Simulation summary

Pnma ZrGe(110) on P4mm BaTiO3(110) by r²SCAN+rVV10 with HSE06 band edges (remark: this method failed a lab check: a barrier's change between two metals on one substrate) -> n-type SBH 0.05 eV, p-type SBH 3.23 eV